Computed values

Compound; Symmetry; Method; Density [g/cc]; Energy above the convex hull of competing phases [meV/atom]; Atomization energy per atom [eV/atom]; expt.
K₂ZnO₂; Ibam, no. 72; DFT-r2SCAN; 3.49; -18; 3.25; density = 3.36 g/cm³ (orthorhombic)